Computed values

With DFT (r2SCAN), we obtain for CuGe2 (Fm-3m) an energy of formation of 0.21 eV per atom. Calculations on CoRuAlSi (P21) with DFT (r2SCAN) yield an energy of formation of -0.51 eV per atom. With HSEsol, we obtain for Li3TaSe4 (I-43m) an energy of formation of -1.16 eV per atom. With r2SCAN+rVV10, we obtain for Re2Se3S (P-1) an energy of formation of -0.50 eV per atom.